When orthorhombic La₇Co₂In₃ in Cmmm is calculated with r²SCAN, the mean atomic volume is 29.9 Å³ per atom.
We ran r²SCAN on rhombohedral Y₃Ag₂Al₇ in R-3m and found that its mean atomic volume is 19.4 Å³ per atom.